VW2B2 (P4/mbm), Sn substituting for V, 1 in 6
functional: LDA
density of states within about 0.4 eV of the Fermi level: 0.444 states/eV per atom

YGa2AlN4 (Pmm2, No. 25)
functional: N12
median energy of the optical transitions: 6.244 eV

TaW5Mo4 (P4/mmm, No. 123), (1 1 0) facet, 6.7 Å slab
functional: HSE06
calculated band gap: 0.00 eV

BeZn3Se4 (I-42m, No. 121), (1 0 0) facet, 5.5 Å slab
functional: WC
calculated band gap: 0.81 eV